First-principles data

| crystal | symmetry | case | functional | remark | highest zone-center phonon frequency [cm-1] |
|---|---|---|---|---|---|
| TiHfSrPbO6 | Pmm2 | - | SevenNet-l3i5 (machine-learned potential) | without LO-TO splitting | 757 |
| PbSe (lead selenide) | - | ultrathin sheet | GFN1-xTB (tight binding) | without LO-TO splitting | 199 |
| AlCl3 (aluminium chloride) | C2/m | ε_biax = -2.25% in the (001) plane, all other strains zero | PBE+D3(BJ) | without LO-TO splitting | 457 |
| ordered In0.5Sc0.25Al0.25N | Cm | - | DFT-PBE | without LO-TO splitting | 621 |
| ordered InSb0.4As0.6 | C2 | - | PET-OMat-S+D3(BJ) (machine-learned potential) | without LO-TO splitting | 214 |
| GaScY2Ba4Se10 | Cm | - | PET-OMat-S (machine-learned potential) | without LO-TO splitting | 311 |
| Al3AgRu4Ti2 | P4mm | - | PET-OMat-S (machine-learned potential) | without LO-TO splitting | 371 |
| ordered Cd0.5Mg0.5S0.5Se0.5 | P3m1 | - | DFT-PBEsol | without LO-TO splitting | 313 |
| MgAg | Pm-3m | - | DFT-r2SCAN | without LO-TO splitting | 207 |
| NiPtRu3Si5 | P4mm | - | PET-OMat-S (machine-learned potential) | without LO-TO splitting | 454 |
| Al3In3PAs5 | P3m1 | - | PET-OMAD-S (machine-learned potential) | without LO-TO splitting | 418 |
| ordered RuGe0.5Si0.5 | P21 | - | PET-OMat-S (machine-learned potential) | without LO-TO splitting | 410 |